Simulation summary

ZrPd3 (#139), neutral antisite palladium on the zirconium sublattice (Pd_Zr), 32-atom cell, Zr-rich / PBEsol / ΔE_f 3.7 eV